First-principles data

Compound; System; Theory; Mean Hf–O anchoring bond length, pre-kick [Å]; pre-recoil Hf–Br bond distance between the kicked species and the surface [Å]; pre-recoil Br–Hf bond distance between the kicked species and the surface [Å]; Intragroup Hf-Br bond length before the kick [Å]; Total Bader charge of the group before recoil [e]; net atomic charge from Bader analysis of the Hf atom about to be kicked [e]
initially bare monoclinic HfO2(-111), then modified (O replaced by 2 Br: 3.1 per nm²); recoil ejection of HfBr from the surface, kick along the outward normal to the group HfBr as a whole with ligands that it shared with its neighbours, which has 4 Hf-O, 1 Hf-Br and 1 Br-Hf bonds to the surface and whose Hf lies 2.50 Å below the highest atom, 1.31 nm² cell at 0 K; r²SCAN; 2.02; 2.90; 2.80; 2.67; 1.89; 2.50